First-principles data

When Pb2MgS2Se (P3m1) is calculated with PET-MAD-S 1.6 (machine-learned potential) (remark: without LO-TO splitting), the highest Γ-point phonon frequency is 280 cm⁻¹.

We ran MACE-MPA-0 (machine-learned potential) on Ac2ZnSn (Fm-3m) (under biaxial strain of +1% in the (001) plane) and found that its total energy per atom referenced to zero strain is 0.734 meV atom⁻¹ and its mean in-plane stress (negative in compression) is 0.359 GPa.

When PdCd2 (I4/mcm) is calculated with r2SCAN (remark: doubtful), the density of states N(E) averaged over approximately E_F ± 0.2 eV is 0.240 states/eV per atom.

When GeSn5N8 (I-4) is calculated with PBE (remark: doubtful: the gap is so narrow that the bands may be inverted), the harmonic average of the effective mass of holes over crystal directions is 1.706 m_0.